DFT results

| compound | space group | method | remark | result |
|---|---|---|---|---|
| AgRhF5 | C2/c | DFT (r2SCAN) | - | elastic constant (C46) 1.2 GPa |
| BaCo$_2$Sn$_2$O$_7$ | C2/m | r2SCAN+U | - | elastic constant (C46) -3.4 GPa |
| Ta$_2$Nb$_2$Pd | Fmmm | DFT (r2SCAN) | - | elastic constant (C44) 27.0 GPa; elastic constant (C55) 89.2 GPa; elastic constant (C66) 53.3 GPa |
| baddeleyite-type hafnium(IV) oxide | - | DFT (r2SCAN) | - | elastic constant (C11) 346 GPa; elastic constant (C12) 180 GPa; elastic constant (C13) 97.5 GPa; elastic constant (C22) 429 GPa; elastic constant (C23) 173 GPa; elastic constant (C33) 282 GPa |
| Tl$_2$PbZrSe$_4$ | C2/c | r2SCAN+rVV10 | - | elastic constant (C11) 72.7 GPa; elastic constant (C12) 22.6 GPa; elastic constant (C13) 32.8 GPa; elastic constant (C22) 81.8 GPa; elastic constant (C23) 33.7 GPa; elastic constant (C33) 62.4 GPa |
| Rh$_5$In$_4$Ga | P4/mmm | DFT (r2SCAN) | - | elastic constant (C11) 275 GPa; elastic constant (C12) 103 GPa; elastic constant (C13) 156 GPa; elastic constant (C33) 220 GPa; elastic constant (C44) 85.4 GPa; elastic constant (C66) 76.7 GPa |
| Y3MnInS7 | P63 | DFT (r2SCAN) | - | elastic constant (C11) 98.6 GPa; elastic constant (C12) 29.6 GPa; elastic constant (C13) 36.1 GPa; elastic constant (C33) 104 GPa; elastic constant (C44) 32.9 GPa |
| Zr$_2$Ti$_3$Nb$_2$ | C2/m | DFT (r2SCAN) | - | elastic constant (C44) 25.8 GPa; elastic constant (C55) 22.3 GPa; elastic constant (C66) 26.2 GPa; elastic constant (C15) -11.2 GPa; elastic constant (C25) 17.9 GPa; elastic constant (C35) 1.3 GPa |
| BaCoIrGe$_2$ | I$\bar{4}$m2 | DFT (r2SCAN) | - | elastic constant (C11) 149 GPa; elastic constant (C12) 44.4 GPa; elastic constant (C13) 50.3 GPa; elastic constant (C33) 70.6 GPa; elastic constant (C44) 49.4 GPa; elastic constant (C66) 60.5 GPa |
| ZnGa2Se2S2 | C2 | DFT (r2SCAN) | - | elastic constant (C46) 0.1 GPa |
| CaCu$_2$O$_4$ | I4$_1$/a | DFT (r2SCAN) | - | elastic constant (C11) 188 GPa; elastic constant (C12) 72.0 GPa; elastic constant (C13) 92.3 GPa; elastic constant (C33) 361 GPa; elastic constant (C44) 63.6 GPa; elastic constant (C66) 43.1 GPa |
| Cu2B2SeS3 | C2 | DFT (r2SCAN) | - | elastic constant (C46) -5.5 GPa |
| Sc$_6$As$_2$P$_3$Se | C2/m | DFT (r2SCAN) | - | elastic constant (C46) -7.5 GPa |
| Ge$_2$AsS$_2$ | C2/m | r2SCAN+rVV10 | elastically unstable | elastic constant (C46) 6.0 GPa |
| SrCa$_2$LaCu | P4/mmm | DFT (r2SCAN) | - | elastic constant (C11) 43.5 GPa; elastic constant (C12) 11.2 GPa; elastic constant (C13) 15.6 GPa; elastic constant (C33) 49.0 GPa; elastic constant (C44) 15.4 GPa; elastic constant (C66) 10.1 GPa |
| ZnVO$_3$ | P$\bar{1}$ | r2SCAN+U | - | elastic constant (C24) 28.4 GPa; elastic constant (C25) -36.9 GPa; elastic constant (C26) 6.3 GPa; elastic constant (C34) 26.8 GPa; elastic constant (C35) -52.7 GPa; elastic constant (C36) -2.2 GPa |
| Sc2Hf3ZrN6 | C2/m | DFT (r2SCAN) | - | elastic constant (C46) 22.8 GPa |
| C$_3$H$_4$BN$_2$Cl$_3$ | P$\bar{1}$ | r2SCAN+rVV10 | - | elastic constant (C11) 24.7 GPa; elastic constant (C12) 13.5 GPa; elastic constant (C13) 7.4 GPa; elastic constant (C22) 38.2 GPa; elastic constant (C23) 3.3 GPa; elastic constant (C33) 22.3 GPa |
| Ba$_6$RhO | P$\bar{3}$1m | r2SCAN+rVV10 | - | elastic constant (C11) 20.3 GPa; elastic constant (C12) 6.4 GPa; elastic constant (C13) 3.7 GPa; elastic constant (C33) 44.6 GPa; elastic constant (C44) 2.6 GPa; elastic constant (C15) 3.0 GPa |
| KMo3Se3 | P63/m | DFT (r2SCAN) | - | elastic constant (C11) 37.1 GPa; elastic constant (C12) 17.6 GPa; elastic constant (C13) 12.2 GPa; elastic constant (C33) 241 GPa; elastic constant (C44) 16.0 GPa |
| Ag2AsTeS4 | P1 | r2SCAN+rVV10 | - | elastic constant (C11) 32.6 GPa; elastic constant (C12) 27.2 GPa; elastic constant (C13) 26.3 GPa; elastic constant (C22) 37.5 GPa; elastic constant (C23) 19.4 GPa; elastic constant (C33) 58.6 GPa |
| C$_5$H$_6$N$_3$NaO$_7$ | P2$_1$/m | r2SCAN+rVV10 | - | elastic constant (C11) 27.4 GPa; elastic constant (C12) 16.7 GPa; elastic constant (C13) 19.9 GPa; elastic constant (C22) 64.5 GPa; elastic constant (C23) 28.9 GPa; elastic constant (C33) 40.9 GPa |
| Cu3VSe2S2 | Cmm2 | DFT (r2SCAN) | - | elastic constant (C44) 20.8 GPa; elastic constant (C55) 20.6 GPa; elastic constant (C66) 34.6 GPa |
| C$_{12}$H$_{12}$Eu$_2$O$_{16}$ | P$\bar{1}$ | r2SCAN+rVV10 | - | elastic constant (C24) 17.1 GPa; elastic constant (C25) 12.6 GPa; elastic constant (C26) 5.7 GPa; elastic constant (C34) 25.8 GPa; elastic constant (C35) -2.0 GPa; elastic constant (C36) 5.4 GPa |
| Mn3Co3Ga2 | Pmmm | DFT (r2SCAN) | - | elastic constant (C11) 175 GPa; elastic constant (C12) 98.0 GPa; elastic constant (C13) 39.9 GPa; elastic constant (C22) 142 GPa; elastic constant (C23) 107 GPa; elastic constant (C33) 147 GPa |
| La4SnBi2Te | I-4m2 | r2SCAN+rVV10 | - | elastic constant (C11) 133 GPa; elastic constant (C12) 13.7 GPa; elastic constant (C13) 13.9 GPa; elastic constant (C33) 134 GPa; elastic constant (C44) 18.7 GPa; elastic constant (C66) 16.9 GPa |
| AgNb$_2$PS$_{10}$ | C2/c | r2SCAN+rVV10 | - | elastic constant (C46) -2.9 GPa |
| AgGa5Al4 | C2/m | DFT (r2SCAN) | - | elastic constant (C44) 22.4 GPa; elastic constant (C55) 26.3 GPa; elastic constant (C66) 16.4 GPa; elastic constant (C15) 7.3 GPa; elastic constant (C25) 6.4 GPa; elastic constant (C35) 1.2 GPa |
| cupric sulfate (CuSO$_4$) | C2/c | DFT (r2SCAN) | - | elastic constant (C11) 95.7 GPa; elastic constant (C12) 24.2 GPa; elastic constant (C13) 12.4 GPa; elastic constant (C22) 30.9 GPa; elastic constant (C23) 16.6 GPa; elastic constant (C33) 59.6 GPa |
| Ca$_2$CuSi | P2$_1$/m | DFT (r2SCAN) | - | elastic constant (C11) 65.5 GPa; elastic constant (C12) 21.7 GPa; elastic constant (C13) 24.7 GPa; elastic constant (C22) 126 GPa; elastic constant (C23) 23.4 GPa; elastic constant (C33) 66.4 GPa |
| Ca2Ru3CuGe4 | P-4m2 | DFT (r2SCAN) | - | elastic constant (C11) 167 GPa; elastic constant (C12) 56.4 GPa; elastic constant (C13) 80.3 GPa; elastic constant (C33) 151 GPa; elastic constant (C44) 51.0 GPa; elastic constant (C66) 48.7 GPa |
| Tb$_3$Co$_2$Ge$_4$ | C2/m | DFT (r2SCAN) | - | elastic constant (C11) 154 GPa; elastic constant (C12) 84.9 GPa; elastic constant (C13) 42.8 GPa; elastic constant (C22) 189 GPa; elastic constant (C23) 39.3 GPa; elastic constant (C33) 211 GPa |